DFT results

r2SCAN+U gives Ca3Mn(SO4)2(OH)6·3H2O in P63/mmc a H–O nearest-neighbor distance of 0.98 Å, a S–O nearest-neighbor distance of 1.48 Å, a Mn–O nearest-neighbor distance of 1.91 Å and a Ca–O nearest-neighbor distance of 2.34 Å.